compound	symmetry	case	method	remark	result	experiment
clean AlN(10-10)	-	C atom (in C8H24N4Ta; bonded to 3 H and N; C-N 1.46 Å; one of 2 alike) of reacted Ta(NMe2)5 (split into C8H24N4Ta (on Al and N) and C2H6N (on Al)), coverage 0.59 per nm²	HSE06 ΔSCF on r²SCAN+rVV10 geometries	its lab check passed, but had no case like this; other products may be lower	C 1s core-level binding energy (CLBE, from the surface's pre-adsorption vacuum level, aligned to one measured peak) 292.17 eV	-
bare Cu(100) surface	-	F atom (in F3S, which has no bond to the surface; bonded to S; one of 3 alike) of reacted SF6 (split into F3S (with no bond to the surface) and 3 × F (on Cu)), coverage 0.99 per nm²	r²SCAN ΔSCF on r²SCAN+rVV10 geometries	not checked against measurements; other products may be lower	F 1s BE shift, initial-state part (adsorbate-free surface WF added, reference: F bonded to S in gas-phase SF6) 0.36 eV	-
hydroxylated α-cristobalite SiO2(101) (single silanols, 4.9 OH/nm²)	-	C atom (in C6H18MoN3; bonded to 3 H and N; one of 6 alike) of the adsorbed product of the step O-H* + Mo(NMe2)4 → O-Mo(NMe2)3* + HNMe2, coverage 0.61 per nm²	HSE06 ΔSCF on r²SCAN+rVV10 geometries	not checked against measurements; the product may have lower forms	C 1s ΔE_B vs. gas-phase Mo(NMe2)4 C bonded to 3 H and N 0.38 eV	-
amorphous InGaZnO_x (In/Ga/Zn molar ratio 1/1/4)	-	O atom (neighbours Ga at 1.92 Å (which has 4 O), Zn at 1.96 Å (4 O), Zn at 2.03 Å (3 O), Zn at 2.15 Å (5 O); 2.89 Å from the defect) at an O vacancy (charge 0; the missing O was bonded to 1 Ga and 2 Zn; nearest metals Ga at 1.5 Å, Zn at 1.7 Å, Zn at 2.2 Å, Zn at 3.1 Å and Zn at 3.2 Å), 1 eV broadening, energy scale calibrated to ZnO's measured peak	r²SCAN with half a core hole	such values missed their lab check; a learned potential made the glass	photon energy at which the O K-edge absorption cross section first reaches 0.25 Mb 531.83 eV; center of mass of the O K-edge XAS spectrum between 528 and 548 eV 538.85 eV; position of the 1st of 2 absorption peaks at the O K edge 535.5 eV; O K-edge XAS peak position (peak 2 of 2) 537.1 eV	-
amorphous Ga-Zn mixed oxide with a molar Ga-to-Zn ratio of 1:5	-	O atom (bonded to 1 Ga and 3 Zn at 1.88 to 2.15 Å), defect-free, quenched sample 7	HSE06 on r²SCAN geometries	such values missed their lab check; a learned potential made the glass	¹⁷O C_Q -2.15 MHz	-
alpha-Al2O3	R-3c	nearest-neighbor O_{i}–La_{Al} pair, charge -1, spin 1/2, about C1 symmetry, nucleus: O with 2 Al at 1.85 Å, 1 O at 1.87 Å and 1 La at 2.44 Å, part of the defect and with the most spin	DD-PBE0 on HSE06 geometries	this charge is never the stable one	a_iso(¹⁷O) -72.3 MHz; anisotropic ¹⁷O hyperfine coupling constant b (A∥ = a + 2b) -90.5 MHz; nuclear quadrupole coupling constant of ¹⁷O -6.63 MHz; spin density integrated over the atom's Voronoi cell 0.509 electrons	-
Ti(CH3)Cl3* → Ti(CH2)Cl3* + H* on Cl-precovered, Al-terminated Al3Ti(110) (10.0 Cl/nm²)	-	1.4 nm² cell	harmonic transition-state theory on r²SCAN+rVV10//rev-vdW-DF2	the same calculation in rev-vdW-DF2 missed its lab check on clean surfaces' barriers; the layer has a lower arrangement that the search missed; the surface itself rearranges; the layer rearranges into a higher form than its reference, and a lower one may exist; may include a further rebuilding of the surface; a lower path may have been missed; may be too fast, as any rise to the separated fragments isn't counted	base-10 logarithm of the reaction probability per incident gas molecule at 300 °C, if not blocked by the layer -21.1	-
bilayer of GaSe-type Ga2SSe (Se-Ga-Ga-S from the bottom) on HfS2 in AbC BccB stacking	-	sites lettered from the bottom, anions in capitals, strained to a common lattice	rev-vdW-DF2	not checked against measurements	VBM energy with the top-side vacuum level set to zero -6.297 eV; conduction band edge E_c relative to the vacuum level on the upper side -5.518 eV	-
the reaction Rh(acac)2* + H* → Rh(acac)* + Hacac* on Rh(100)	-	Hacac: acetylacetone (enol), acac: acetylacetonate	rev-vdW-DF2	the saddle is only one stage's, and another may be higher; DFT didn't follow the whole path	TS Rh···O distance (bond cleavage) 2.15 Å; O-H bond length in the transition state (forming bond) 1.35 Å; transition-state imaginary-mode wavenumber with immobile slab atoms, sign dropped 1164 cm-1; Q_ads^TS (Bader, net) -0.66 e; zero-point vibrational energy correction to the forward reaction barrier -0.07 eV	-
cubic TiN(331) slab	Fm-3m	unreconstructed, vicinal to Ti-ended (111), second lowest-energy edge termination in PBEsol at midway chemical potentials, whose least coordinated atom is Ti with 2 neighbours, with 0.33 fewer N atoms per period than the crystal and its terraces would have	PBEsol	not checked against measurements	work function φ 3.76 eV	TiN (Fm-3m): work function = 3.74 eV (approximate value)
Al2SiO5 in the amorphous state	-	reaction Al-O + HBr → Al-Br + H-O of one molecule with one Al-O bond, at one 2.09 Å bond picked for a low transition state, with the attacked Al bonded to 5 O, and the leaving O to 1 Si and 2 Al at angles of 92° and 132° to the bond	r²SCAN on r²SCAN+rVV10 geometries	the same calculation in r2SCAN+rVV10 missed its lab check on reaction energies; a learned potential made the glass; the search is unsure in glasses with a metal	ΔE_rxn (vs. free molecule + empty glass, negative = favourable) 0.07 eV	-
4H-SiC	P63mc	nearest-neighbor Si_{C}–Mg_{Si} pair, on the quasi-cubic site of C and the quasi-cubic site of Si, net spin 1 μB at charge +3 and 2 μB at charge +2	HSE06	it has rearranged away from the named sites; one charge is never the lowest (negative U); such values missed their lab check	reorganization energy in charge state +3, from the optimized geometry of charge state +2 0.49 eV; reorganization energy in charge state +2, from the optimized geometry of charge state +3 0.69 eV	-